| Crystal | Case | Theory | Remark | Result |
|---|---|---|---|---|
| tetragonal (P42/nmc) ZrO2 with Al on 12.5% of the cation sites and compensating vacancies on 3.12% of the O sites | clamped to the polar phase's (001) plane at 0% biaxial strain, in its own lowest orientation, one quasi-random Zr28Al4O62 cell | r2SCAN meta-GGA | not checked against measurements; the tetragonal cell is distorted, and is tetragonal only on average | shortest edge of the pseudocubic cell 5.037 Å; middle edge of the pseudocubic cell 5.072 Å; longest edge of the pseudocubic cell 5.267 Å |
| aqueous cleavage of the Si-Si bond of SiF-Si at a corner of a ten-atom cage cut from silicon and capped with H, as on a (111) face (a cluster model of silicon) by F⁻ with NH4⁺ | 3 further explicit waters, etchant at 1 mol/L, its parts already together, associative path | r²SCAN-D4/SMD//B3LYP-D4 | this method missed its lab check; B3LYP-D4 and ωB97M-V disagree, so the saddle may be misplaced | Gibbs energy barrier at 25 °C (largest rise from the reactants or any minimum reached first) 84.5 kJ/mol; log10 of the Eyring rate per bond in s⁻¹ (25 °C, 1 mol/L of preassociated etchant) -2.0 |
| single W adatom on Cr-substituted Cu(100) (Cr in 1/4 of the top layer) | - | transition-state theory on RPBE | not checked against measurements; the adatom is metastable, as it's lower once it enters or rearranges the surface; functionals disagree on its spin; the added element's arrangement is assumed; the prefactor is assumed, and may be tenfold off | rate per path of exchange with a surface atom (25 °C) 870 s⁻¹; rate per path of exchange with a surface atom (100 °C) 100000 s⁻¹; rate per path of exchange with a surface atom (250 °C) 2.6e+07 s⁻¹; rate per path of exchange with a surface atom (400 °C) 6.1e+08 s⁻¹ |
| glassy Ga₂O₃ | Ga atom (bonded to 5 O; to 4 O without the defect; 3.55 Å from the defect) at an O vacancy with one H 2.9 Å away (charge -1; as H on metal; the missing O was bonded to 3 Ga; the metals nearest to the vacant site are Ga at 1.3 Å, Ga at 1.6 Å, Ga at 2.6 Å, Ga at 3.5 Å and Ga at 3.5 Å) | LAK on r²SCAN geometries | such values missed their lab check; a learned potential made the glass; metals trap two of the electrons | quadrupole coupling C_Q of ⁷¹Ga 31.6 MHz |